Crystal, Functional, Remark, Upper limit of log10 k∞ (k∞ in s⁻¹) at 200 °C, Upper limit of log10 k∞ (k∞ in s⁻¹) at 300 °C, Upper limit of log10 k∞ (k∞ in s⁻¹) at 400 °C
gas-phase reaction Si(NMe2)(OMe)3 → Si(OMe)3 + NMe2, a collision-limit estimate on ωB97M(2)//PBE0-D3(BJ), not checked against measurements, -27.9, -19.6, -13.8
gas-phase reaction WCl4(OH)2 → WCl3(OH)2 + Cl, a collision-limit estimate on ωB97M(2)//PBE0-D3(BJ), not checked against measurements, -7.1, -2.9, 0.2